DFT results

Task: estimate the r2SCAN meta-GGA result for the (110) surface of Cr2Rh3Zn (P4/mmm) (4.2 Å film) (remark: doubtful).
Answer: electron work function 4.6 eV

Task: estimate the MACE-MPA-0 (machine-learned potential) result for a neutral Li interstitial in Ga3Al5N7As (Cm) (32-atom cell, from the pure elements).
Answer: energy of formation 0.9 eV

Q: What does v2-sregTM give for the (100) surface of Pt2GeSi2 (P21/m) (11.9 Å film)?
A: The density of states within about 0.2 eV of the Fermi energy is 0.417 states/eV per atom.

Task: estimate the r2SCAN meta-GGA result for the (110) surface of RhCo (I41/amd) (10.2 Å film) (remark: doubtful).
Answer: electron work function 4.5 eV

Task: estimate the PBEsol+D3(BJ) result for BaSr4Au2O8 (I4/mmm) (remark: doubtful: it includes the strain energy of another functional's geometry).
Answer: Ba5Au2O8–Sr5Au2O8 mixing energy (I4/mmm endmembers as reference) -6.431 meV per atom

Task: estimate the rMS-RPBEl result for the (11-20) surface of BaAu2Sn (R-3m) (11.9 Å film).
Answer: electron work function 3.6 eV

Task: estimate the vdW-DF2 result for PdNi2 (10-10) (P-3m1) (thickness t = 9.0 Å) (remark: doubtful: it includes the strain energy of another functional's geometry).
Answer: γ_surf 1.1 J m⁻²

Q: What does r²SCAN+rVV10 give for Ba2IrO3 (Immm)?
A: The density of states within about 0.2 eV of the Fermi energy is 0.265 states/eV per atom.

Q: What does DFT-LDA give for RuRh3 (10-10) (P6_3/mmc) (thickness t = 9.3 Å) (remark: doubtful)?
A: The density of states within about 0.2 eV of the Fermi energy is 1.740 states/eV per atom.

Task: estimate the r²SCAN+SOC result for Hf3Zr3CN5 (P3m1).
Answer: density of states within about 0.4 eV of the Fermi energy 0.275 states/eV per atom

Q: What does r2SCAN meta-GGA give for Fe3Co2Pt4 (C2/m)?
A: The total magnetic moment per atom is 1.6 μB/atom.

Task: estimate the SevenNet-0 (machine-learned potential) result for α-magnesium nitride.
Answer: ΔHf -0.8 eV per atom
Experimentally, it has a formation enthalpy of -110.24 kcal/mol (298.15 K).

Q: What does r²SCAN+D3(BJ)+SOC give for Y3Ru2Au (110) (P4/mmm) (thickness t = 7.2 Å)?
A: The calculated band-gap energy is 0.0 eV.

Task: estimate the r²SCAN+SOC result for Ti6In2N (111) (Fm-3m) (thickness t = 14.3 Å) (remark: doubtful: it includes the strain energy of another functional's geometry).
Answer: γ_surf 1.8 J m⁻²

Task: estimate the GGA-PBEsol result for a neutral vacancy on the hafnium sublattice (V_Hf) (15-fold site) in Hf5AlSn2 (C2/c) (32-atom supercell).
Answer: density of states within about 0.4 eV of the Fermi energy 0.845 states/eV per atom

Task: estimate the r2SCAN meta-GGA result for calcium metagermanate (C2/c).
Answer: calculated widest DOS gap near the Fermi level EF 3.834 eV and calculated E_gap (HOMO-LUMO) 3.834 eV

Q: What does rVV10 give for GeS (Cmcm)?
A: The density of states within about 0.4 eV of the Fermi energy is 0.115 states/eV per atom.

Task: estimate the TASK result for the (10-10) surface of Fr2ThI6 (P-3m1) (14.5 Å film).
Answer: ionisation energy 6.0 eV

Q: What does HSE06 hybrid DFT give for bismuth replacing tellurium (Bi_Te) (site 1 of 2) in CsLaTe2 (R3m) (1-in-14 replacement)?
A: The calculated widest DOS gap near the Fermi level EF is 1.237 eV, the total magnetic moment per cell is 1 μ_B and the maximum spin magnetic moment on a single atom is 0.339 μ_B.

Q: What does r2SCAN meta-GGA give for a neutral vacancy on the nitrogen sublattice (V_N) (5-fold site) in Mg3MnN3 (Cmcm) (28-atom supercell)?
A: The calculated E_gap (HOMO-LUMO) is 0.144 eV.

Task: estimate the HSE03 result for YCu4Ga8 (C2/m).
Answer: density of states within about 0.4 eV of the Fermi energy 0.254 states/eV per atom

Task: estimate the r2SCAN meta-GGA result for TlCdCrCl6 (11-20) (P312) (thickness t = 13.0 Å).
Answer: electron affinity (EA) 5.5 eV

Q: What does HISS give for ordered In0.25Ga0.75 (I4/mmm)?
A: The density of states within about 0.2 eV of the Fermi energy is 0.317 states/eV per atom and the mean magnitude of the group velocity on the Fermi surface is 17.68 10⁵ m/s.

Q: What does GGA-PBEsol give for tin replacing gallium (Sn_Ga) in ordered Sc3In0.5Ga0.5 (P4/mmm) (1-in-4 replacement)?
A: The density of states within about 0.4 eV of the Fermi energy is 1.389 states/eV per atom.